Cu2MnI4 [I-42m] by r2SCAN+U -> D_calc 5.00 g/cm^3, ΔE vs. competing phases 21 meV atom⁻¹
RbLiP2O6 [Fdd2] by r²SCAN -> D_calc 2.89 g/cm^3, ΔE vs. competing phases -4 meV atom⁻¹, atomization energy per atom 5.07 eV/atom
monoclinic SrSeO3 [P21/m] by r²SCAN -> D_calc 4.65 g/cm^3, ΔE vs. competing phases -129 meV atom⁻¹, atomization energy per atom 4.62 eV/atom
orthorhombic ordered Hg0.25Zn0.75Te [Pmn21] by r²SCAN -> D_calc 6.26 g/cm^3, ΔE vs. competing phases 10 meV atom⁻¹, atomization energy per atom 2.21 eV/atom
orthorhombic Bi3FeO6 [Cmc21] by r2SCAN+U -> D_calc 8.38 g/cm^3, ΔE vs. competing phases 70 meV atom⁻¹
cubic Mn7Fe [Fm-3m] by r²SCAN -> D_calc 6.79 g/cm^3, ΔE vs. competing phases 59 meV atom⁻¹, atomization energy per atom 3.35 eV/atom, total density of states (TDOS) at EF 0.68 per eV per atom
tetragonal PrPd2P2 [I4/mmm] by r²SCAN -> D_calc 7.97 g/cm^3, ΔE vs. competing phases 23 meV atom⁻¹, total density of states (TDOS) at EF 0.28 per eV per atom
FeTaTe3 [P21/m] by r2SCAN+rVV10 -> D_calc 7.69 g/cm^3, ΔE vs. competing phases -9 meV atom⁻¹, atomization energy per atom 4.46 eV/atom